DFT results

| Compound | Space group | System | Functional | Formation energy E_f [eV] |
|---|---|---|---|---|
| Li2Mg2Hf3N6 | R-3m | neutral point defect Vac_N, N-rich | DFT-r2SCAN | 4.25 |
| FeGaN2 | I-42d | neutral Ga vacancy, Ga-rich | DFT-r2SCAN | 5.83 |
| Ag3BiAl4O12 | Im-3 | neutral point defect Vac_O, O-rich | DFT-r2SCAN | 2.41 |
| Cu3TaTe4 | P-43m | neutral Cu vacancy, Cu-rich | DFT-r2SCAN | 0.95 |